GaSb [F-43m], Zn on Ga's site at the coherent twin boundary on (111), a rotation twin, charge -1 by DFT-r2SCAN => Bader charge of Zn (on the site nearest the fault plane) 0.34 e, distance from Zn to its nearest atom (on the site nearest the fault plane) 2.619 Å, Bader charge of Zn (far from the fault) 0.33 e, distance from Zn to its nearest atom (far from the fault) 2.616 Å
the gas-phase dissociative electron attachment e⁻ + SiCp → Si + Cp⁻ by B2GP-PLYP-D3(BJ)//ωB97X-D3(BJ) (remark: not checked against measurements) => thermochemical threshold energy at 0 K 1.22 eV
diamond cubic silicon [Fd-3m], B diffusing interstitially, path: the lowest for long-range travel, charge +1 by DFT-PBEsol (remark: a rival form or path lies close; the same calculation in r2SCAN missed its lab check) => lowest principal value of the saddle's elastic dipole less the ground state's orientation average (positive if it expands the crystal) 8.5 eV, middle principal value of the saddle's elastic dipole less the ground state's orientation average (positive if it expands the crystal) 8.5 eV, highest principal value of the saddle's elastic dipole less the ground state's orientation average (positive if it expands the crystal) 17.5 eV
clean (0001) surface of ruthenium, C atom (in C2H6Si; bonded to 3 H and Si) of the adsorbed product of the step SiMe3* → SiMe2* + Me* (earlier: SiMe3(NMe2) dissociates at its bond to NMe2), at a coverage of 0.99/nm² by r²SCAN+rVV10 (remark: the product may have lower forms) => bond length C-H 1.09 Å, bond length C-Si 1.89 Å, height above the adsorbate-free surface's top heavy atom 3.6 Å
low-density a-InGaZnO4 (ρ = 5.53 g/cm³), O atom (bonded to 1 In, 1 Ga and 2 Zn; 3.61 Å from the defect) at interstitial H (charge -1; as H on metal; nearest metals Zn at 1.7 Å, In at 1.9 Å, Zn at 2.9 Å, In at 2.9 Å and In at 3.4 Å) by DFT-r2SCAN (remark: not checked against measurements; a learned potential made the glass; usually not the lowest form at this charge; without the cell's charged background, about 0.2 eV higher per unit of positive charge; with the core hole its sign may differ) => initial-state O 1s binding-energy shift (relative to its element's mean in the defect-free film) 0.01 eV, initial-state O 1s binding-energy shift (relative to the same atom without the defect) 0.01 eV
second intermediate in the aqueous cleavage of the P-O bond of PO(OH)2-OSi(OH)3 (a cluster model of phosphosilicate glass) by HF with H3O⁺, 3 further explicit waters, etchant at 1 mol/L, its parts already together, associative path; at this point: adduct by B3LYP-D4/C-PCM => P-O distance (bond to the leaving group) 1.763 Å, P-F distance (new bond) 1.691 Å, angle between the new bond and the bond to the leaving group 172 degrees
an adlayer of CN on Co/Si-terminated CoSi(100), 1.17 nm² cell by rev-vdW-DF2 (remark: not checked against measurements; the surface itself rearranges; at best metastable in rev-vdW-DF2; lies above a mixture of thinner and denser layers in rev-vdW-DF2) => mean formation energy per adsorbate (10.2 per nm², against CH4(g), NH3(g) and H2(g)) 2.88 eV
overall reaction TiBr4(g) + (7/6) Al(CH3)3(g) = TiAl(s) + (1/6) AlBr3(g) + (7/2) CH3Br(g) by CCSD(T) with measured sublimation enthalpies and rev-vdW-DF2's formation energy of the solid => reaction enthalpy at 298 K 3.72 eV
sapphire (alumina), As-on-Al substitution, charge +1, spin 1/2, about C3 symmetry, nucleus: As with 6 O at 1.93 to 2.00 Å, part of the defect and with the most spin by DD-PBE0 on HSE06 geometries (remark: this charge is never the stable one; the isotropic part lacks core polarization) => isotropic ⁷⁵As hyperfine coupling a 8646 MHz, axial ⁷⁵As hyperfine coupling b (A∥ = a + 2b) 3.20 MHz
β-phase Si3N4 (0001) surface with areal densities of 6.0 NH2/nm² and 6.0 NH/nm², band of the symmetric N-H stretch of weakly hydrogen-bonded NH2 bonded to Si (2 modes per cell) at the reacting site before the step N-H* + SiMe3Cl → N-SiMe3* + HCl, cell area 1.5 nm² by DFT-PBEsol (remark: not checked against measurements) => infrared intensity (per cell, field normal to the surface) 3.8 km/mol
amorphous In-Ga oxide (In:Ga = 3:1), O atom (bonded to 2 In and 1 Ga at 1.85 to 2.17 Å), defect-free, quenched sample 1 by r²SCAN with semicore states (remark: such values missed their lab check; a learned potential made the glass) => quadrupole coupling C_Q of ¹⁷O 4.28 MHz
gas-phase reaction MoOF4 + cyclo[CH2SiH2CH2SiH2] → MoO(CH2SiH2CH2SiH2F)F3, second reactant: a molecular model of a carbosilane ring of two Si; surface modeled: a low-k organosilicate by ωB97X-D3(BJ) => Hirshfeld charge on the Mo in the product 1.03 e, Hirshfeld charge on the Si at the reaction site in the product 0.41 e
the aqueous cleavage of the Si-Ge bond of SiHF2-GeH3 (a cluster model of SiGe) by OH⁻, 3 further explicit waters, etchant at 1 mol/L, associative path by ωB97M-V/SMD//B3LYP-D4 (remark: this method missed its lab check) => Gibbs energy of the reactant complex relative to the separated reactants (25 °C) 34.2 kJ/mol, Gibbs energy of the first intermediate relative to the separated reactants (adduct, 25 °C) -58.0 kJ/mol, Gibbs energy of the second transition state relative to the separated reactants (Si-Ge breaks, 25 °C) -29.7 kJ/mol, Gibbs energy of the second intermediate relative to the separated reactants (with the bond broken and a new group on the center, 25 °C) -49.3 kJ/mol, Gibbs energy of the third transition state relative to the separated reactants (H transfer, 25 °C) -47.3 kJ/mol, Gibbs energy of the product complex relative to the separated reactants (25 °C) -159.3 kJ/mol
ZnCl2 on Ir(111) by r²SCAN+rVV10//rev-vdW-DF2 (remark: the same calculation in rev-vdW-DF2 missed its lab check on binding energies) => harmonic free energy of adsorption at 10 Pa (200 °C) -1.01 eV, harmonic free energy of adsorption at 10 Pa (300 °C) -0.78 eV, harmonic free energy of adsorption at 10 Pa (400 °C) -0.54 eV
gas-phase reaction GaH3 + H2S → GaH2(SH) + H2 by ωB97M-V//PBE0-D3(BJ) (remark: not checked against measurements) => reaction enthalpy at 298 K -81.4 kJ/mol, Gibbs energy of reaction at 298 K and 1 bar -77 kJ/mol, Gibbs energy of reaction at 500 K and 1 bar -74 kJ/mol, Gibbs energy of reaction at 700 K and 1 bar -73 kJ/mol
CHCHCO(ads) → CCHCO(ads) + H(ads) on the Co(0001) surface by optB88-vdW//rev-vdW-DF2 (remark: not checked against measurements) => reaction energy (each species adsorbed separately) 0.06 eV
Hf2Si2O5N2 in non-crystalline form, reaction Hf-N + H2O → Hf-OH + H-N of one molecule with one Hf-N bond, minimum over the sampled bonds of this type by r²SCAN on r²SCAN+rVV10 geometries (remark: barely checked against measurements; a learned potential made the glass; probably about 0.2 eV too low, to judge by coupled cluster on molecules; the search is unsure in glasses with a metal; the attacked bond doesn't fully break) => transition-state energy (relative to the free gas and the empty glass) -0.44 eV
Ti_Al substitution in the TiN(001)/amorphous Al2O3/TiN(001) sandwich, interface 1, 2.0 Å from the electrode's outer plane, site bound to 4 O, 8.6×10¹³ /cm² by DFT-HSE06 (remark: one site in one model; the defect moves or rebonds away from this site; includes a wider rearrangement of the stack; its own relaxation would lower it; far spins add noise; a hybrid's energy for a metal is a doubtful reference; not checked against measurements) => formation energy at the electrode's Fermi level (against hcp Ti and fcc Al) 0.17 eV
hydrogenated amorphous silicon nitride (SiN:H) with 20% H (modelled as Si44N62H26), reaction Si-N + H2S → Si-SH + H-N of one molecule with one Si-N bond, at one 1.75 Å bond picked as typical, with the attacked Si bonded to 4 N, and the leaving N to 3 Si at angles of 112° and 124° to the bond by PBE0-D3(BJ) on r²SCAN+rVV10 geometries (remark: barely checked against measurements; the glass is a bond-switching model; other bonds change too; probably about 0.2 eV too low, to judge by coupled cluster on molecules; the attacked bond doesn't fully break) => transition-state energy (relative to the free gas and the empty glass) 5.46 eV, activation barrier (from the molecule's lowest state beside the bond) 4.91 eV
interstitial H in amorphous In-Ga oxide (In:Ga = 1:2), 180-atom sample no. 5 by DFT-r2SCAN (remark: a learned potential made the glass; the activation energy is too high, to judge by measurements) => long-range migration barrier from the deepest site (charge +1) 1.37 eV
tetragonal P42/nmc ZrO2 with B substituting 6.25% of the cation sites and charge-compensating vacancies on 1.56% of the O sites, cell and ions relaxed to zero stress, single Zr30B2O63 SQS cell by DFT-r2SCAN (remark: not checked against measurements; the tetragonal cell is distorted, and is tetragonal only on average) => calculated band gap (counting any defect levels) 4.17 eV
MoOBr3(ads) → MoBr3(ads) + O(ads) on the Mo(110) surface by harmonic transition-state theory on r²SCAN+rVV10//rev-vdW-DF2 (remark: the same calculation in rev-vdW-DF2 missed its lab check on barriers; a reactant or product has no intact minimum; further bonds break past the saddle) => log10 of the forward rate constant in s⁻¹ (200 °C) 4.9, log10 of the forward rate constant in s⁻¹ (300 °C) 6.3, log10 of the forward rate constant in s⁻¹ (400 °C) 7.2
amorphous In-Ga-Zn oxide (In:Ga:Zn = 2:1:1), 13 O atoms (those within 4 Å of the defect) at an O vacancy (charge 0; the missing O was bonded to 4 In; nearest metals In at 1.7 Å, In at 1.9 Å, In at 2.4 Å, In at 2.7 Å and In at 3.6 Å) by DFT-r2SCAN (remark: not checked against measurements; a learned potential made the glass) => mean initial-state O 1s binding-energy shift (relative to the same atoms without the defect) 0.07 eV
HBr* → Br* + H* on Si-terminated TiSi2(111) in the C54 structure by harmonic transition-state theory on r²SCAN+rVV10//rev-vdW-DF2 (remark: the same calculation in rev-vdW-DF2 missed its lab check on barriers; the saddle is mainly another motion than the bond's breaking) => log10 of the forward rate constant in s⁻¹ (200 °C) 12.2, log10 of the forward rate constant in s⁻¹ (300 °C) 12.2, log10 of the forward rate constant in s⁻¹ (400 °C) 12.1, log10 of the backward rate constant in s⁻¹ (300 °C, per site at unit coverages) 2.1, log10 of the reaction probability per collision from the gas (300 °C) -0.4
4H-SiC(0001) surface functionalized with one OH at each top-layer Si site, N atom (in C8H26N4Zr; bonded to 2 C and Zr; one of 2 alike) of reacted Zr(NMe2)4 (turned into C8H26N4Zr (with H2 from the slab, on O)), at a coverage of 1.02/nm² by r²SCAN ΔSCF on r²SCAN+rVV10 geometries (remark: not checked against measurements; an idealized termination; other products may be lower) => core-level N 1s binding-energy shift (relative to N bonded to 2 C and Zr in gaseous Zr(NMe2)4) -0.41 eV, initial-state part of the N 1s shift (relative to N bonded to 2 C and Zr in gaseous Zr(NMe2)4) 0.58 eV, final-state (screening) part of the N 1s shift (relative to N bonded to 2 C and Zr in gaseous Zr(NMe2)4) -0.99 eV
O vacancy with one H inside, in amorphous GaZnO (cation ratio Ga:Zn = 5:1) by HSE06 (relaxed in HSE06) (remark: a learned potential made the glass; not checked against measurements) => standard deviation over sites of the reaction energy per H of filling the vacancy from H2 gas (charge 0 when empty and +1 when filled, Fermi level at the conduction band minimum) 0.46 eV, standard deviation over sites of the reaction energy per H of filling the vacancy from H2 gas (charge +2 when empty and +1 when filled, Fermi level at the conduction band minimum) 0.62 eV
F_Zr defect 4.3 Å beneath the Si-terminated (021) surface of ZrSi2, axes c < a < b, F relaxes off the site by RPBE on rescaled rev-vdW-DF2 geometries (remark: the same calculation in rev-vdW-DF2 missed its lab check on pure metals) => substitution energy (F taken from gaseous HF minus ½ H2, Zr returned to solid Zr) 5.00 eV, segregation energy (from the like site 4.6 Å deep, negative if this site is favored) 0.23 eV
C substituting for N in free-standing single-layer h-BN by DFT-HSE06 => most stable charge with Fermi level in mid gap 0.00 e, highest stable charge 0.00 e, lowest stable charge -1 e
cubic titanium nitride [Fm-3m], under uniaxial strain perpendicular to (100), in-plane lattice parameters fixed by DFT-r2SCAN (remark: not checked against measurements; approximate; only a few wavevectors were tested) => true stress at the first instability (by a soft phonon) 29.7 GPa, engineering tensile strain at the first instability 7.6 %
removal of one Cl from adsorbed cyclopentadienyltitanium trichloride by AlH2* to give CpTiCl2* and AlH2Cl* on Al-terminated Al3Ti(110) by harmonic transition-state theory on RPBE//rev-vdW-DF2 (remark: only an estimate, as no saddle converged) => log10 of the forward rate constant in s⁻¹ (200 °C, per site at unit coverages) 4.1, log10 of the forward rate constant in s⁻¹ (300 °C, per site at unit coverages) 5.3, log10 of the forward rate constant in s⁻¹ (400 °C, per site at unit coverages) 6.2, log10 of the backward rate constant in s⁻¹ (300 °C, per site at unit coverages) -0.1
amorphous InZnO_x (In/Zn = 1/5), Zn atom (neighbours O at 1.87, 1.94, 1.94 and 2.08 Å; nearest metal Zn at 2.68 Å), pristine, quenched model 1 by LAK ΔSCF on r²SCAN geometries (remark: not checked against measurements; a learned potential made the glass) => core-level Zn 2p binding-energy shift (relative to its element's mean in the defect-free film) -0.22 eV
wz-Al0.67Sc0.33N with Ti and compensating vacancies on 18.8% and 6.25% of the cation lattice sites, respectively, 0 GPa, Al20Sc16Ti9N48 quasirandom supercell, single configuration, one polar domain by DFT-r2SCAN (remark: not checked against measurements) => elastic constant C11 273 GPa, elastic constant C12 167 GPa, elastic constant C13 136 GPa, elastic constant C33 114 GPa, elastic constant C44 118 GPa